crystal & symmetry & system & method & V/N [A^3/atom] \\
\hline
B4P3As & Amm2, #38 & - & r2SCAN & 12.1 \\
H8N2ClF & F-43m, #216 & at 5 GPa & r2SCAN & 6.9 \\